{"formula": "Rb2MnSnS4", "sg": "I-42m", "xc": "MACE-MPA-0 (machine-learned potential)", "volume [Å³/atom]": 28.0}
{"formula": "SnHfS4", "sg": "R3m", "xc": "rVV10", "volume [Å³/atom]": 22.8}